Ga2LiRu [Fm-3m, #225]; DFT (PBE); total magnetic moment per atom: 0.0 μ_B/atom
EuGe2Pt4 [Cmmm, #65]; DFT (r2SCAN); total magnetic moment per atom: 1.0 μ_B/atom
IrIn2 [Fddd]; DFT (PBE); total magnetic moment per atom: 0.0 μ_B/atom
MnScSi [P-62m, #189]; DFT (PBE); total magnetic moment per atom: 0.7 μ_B/atom